Calculated properties

Within DFT (PBEsol), B6N5As in Cm is found to have a lowest zone-center optical phonon frequency (negative if imaginary) of 182.3 cm⁻¹.

Within DFT (PBEsol), a 2D sheet of PbO (lead(II) oxide) is found to have a lowest zone-center optical phonon frequency (negative if imaginary) of 79.50 cm⁻¹.

InNa7O4 in P2/m was studied in MACE-MPA-0 (machine-learned potential) (remark: doubtful: it relaxed to a cell whose proportions differ from the given one's by over 8%), where its lowest zone-center optical phonon frequency (negative if imaginary) equals -115.3 cm⁻¹.

RhCo in P-6m2 (-1.2% biaxial strain in the (10-10) plane) was studied in DFT (PBEsol), where its lowest zone-center optical phonon frequency (negative if imaginary) equals 166.1 cm⁻¹.

S2Sc2Se2Zn in Cmm2 was studied in DFT (PBE), where its lowest zone-center optical phonon frequency (negative if imaginary) equals 59.94 cm⁻¹.

Within DFT (PBEsol), ZrGe2SiO8 in Cmmm (+0.8% biaxial strain in the (001) plane) is found to have a lowest zone-center optical phonon frequency (negative if imaginary) of -29.42 cm⁻¹, an average high-frequency dielectric constant of 4.543 and a n_∞ (orientational average) of 2.131.

ordered Sc0.5Ga0.5N in R-3m (on the lattice of ScAlN2) was studied in rev-vdW-DF2, where its lowest zone-center optical phonon frequency (negative if imaginary) equals 142.0 cm⁻¹.

Ni2Zn2SbAs in P4mm (-0.5% uniaxial strain along [001]) was studied in DFT (PBEsol), where its lowest zone-center optical phonon frequency (negative if imaginary) equals 89.86 cm⁻¹.

PdTi2Zn in P4/mmm (+2% biaxial strain in the (001) plane, other dimensions held) was studied in MACE-MPA-0 (machine-learned potential), where its lowest zone-center optical phonon frequency (negative if imaginary) equals 102.6 cm⁻¹.

Pb3HfZr2O9 in P3m1 was studied in DFT (PBEsol), where its lowest zone-center optical phonon frequency (negative if imaginary) equals 29.26 cm⁻¹, its average high-frequency dielectric constant equals 5.992, its n_∞ (orientational average) equals 2.448 and its extraordinary minus ordinary refractive index equals -0.052.

CdO4SnZn2 in Pm was studied in MACE-MPA-0 (machine-learned potential), where its lowest zone-center optical phonon frequency (negative if imaginary) equals 57.53 cm⁻¹.

IrTe2 in P-3m1 (+3% biaxial strain in the (0001) plane) was studied in PBE+D3(BJ), where its lowest zone-center optical phonon frequency (negative if imaginary) equals 108.8 cm⁻¹.

SiGe in P3m1 was studied in DFT (PBEsol), where its lowest zone-center optical phonon frequency (negative if imaginary) equals 53.97 cm⁻¹.

GaAlAsSb in P3m1 (+1.6% biaxial strain in the (0001) plane) was studied in DFT (PBE), where its lowest zone-center optical phonon frequency (negative if imaginary) equals 53.70 cm⁻¹.

Within DFT (PBE), LiGaSe2 (lithium gallium selenide) in R3m (+3.6% shear strain between [1-100] and [0001]) is found to have a lowest zone-center optical phonon frequency (negative if imaginary) of 52.49 cm⁻¹.

hexagonal tungsten disilicide in P6_222 (+2% biaxial strain in the (11-20) plane) was studied in DFT (r2SCAN), where its lowest zone-center optical phonon frequency (negative if imaginary) equals 147.2 cm⁻¹.